DFT results

r2SCAN meta-GGA predicts that CaLi4As2 in R-3m has a calculated band gap Eg of 1.3 eV.
DFT (PBEsol) gives HfSnPtTe6 in Cm a calculated band gap Eg of 0.0 eV.
GW (G0W0 from PBE) gives Al2SeS in P-3m1 a calculated band gap Eg of 2.2 eV.
DFT-LDA predicts that Ge2C3 in C2/m (on the lattice of Si2C3) has a calculated band gap Eg of 0.5 eV.
HSE06 hybrid DFT predicts that BiSbSe3 in Pm has a calculated band gap Eg of 0.9 eV.
DFT-LDA gives eta2-AlCu in C2/m (+1.5% biaxial strain in the (001) plane) a calculated band gap Eg of 0.0 eV. As measured, unstrained AlCu (C2/m) has a band gap of 0 eV (metallic, no gap).
LDA+SOC predicts that Zr3RhFe2Al3 in P-62m has a calculated band gap Eg of 0.0 eV.
optB88-vdW predicts that Ti4Mn3Fe in P4/mmm has a calculated band gap Eg of 0.0 eV.